Simulation summary

When rock-salt SrS (Fm-3m) is calculated with revPBE+D3, the highest Γ phonon frequency (with NAC) is 291 cm⁻¹ and the longitudinal-optical (LO) phonon frequency at the Brillouin zone center is 291 cm⁻¹. Experimentally, it has a zone-centre LO phonon of 282 cm⁻¹.